Computed values

r2SCAN gives rhombohedral Mg2MnCr3S8 in R-3m (remark: In frozen waves, with the same functional and other k-points, the mode nearest to the one at 107 cm⁻¹ lies at 118, so that frequency is doubtful) a Δa/a (%) per 1% ΔV/V of 0.33 and a percent change in lattice parameter c per 1% change in volume of 0.35.